Computed values

O interstitial in amorphous In-Ga-Zn-O (In:Ga:Zn = 1:1:2), where the defect of charge 0 is a peroxide species, each O coordinated to Ga and Zn, the first at 1.93 and 2.04 Å, the second at 1.89 and 1.97 Å, respectively by DD-PBE0 (remark: a learned potential made the glass; not checked against measurements, and a related check on crystals missed; a single hole may be bound too weakly; one site in one model; includes a lasting rearrangement of the glass) → effective Hubbard correlation energy U of the defect -0.58 eV
amorphous phase of In-Ga-Zn-O with 2:1:1 cation stoichiometry, Zn atom (bonded to 4 O; 3.31 Å from the defect) at an O vacancy (charge +2; the missing O was bonded to 1 In, 2 Ga and 1 Zn; nearest metals Ga at 2.1 Å, Ga at 2.3 Å, In at 2.7 Å, Ga at 3.0 Å and Zn at 3.0 Å) by DFT-r2SCAN (remark: not checked against measurements; a learned potential made the glass; includes a lasting rearrangement of the glass; without the cell's charged background, about 0.2 eV higher per unit of positive charge; with the core hole its sign may differ) → Zn 1s binding energy shift in the initial-state approximation, relative to the Zn mean in the pristine film -0.40 eV, initial-state Zn 1s core-level binding energy shift relative to the same atom in the defect-free structure 0.06 eV